DFT results

O$_{3}$ on an otherwise clean Ir(111) surface, molecularly adsorbed at 0.98 per nm² / r²SCAN+rVV10 (remark: at best metastable, as a reacted form is lower in r2SCAN+rVV10) / shortest O(adsorbate)-Ir(surface) bond length: 1.98 Å / largest change in O-O bond length on adsorption: 0.194 Å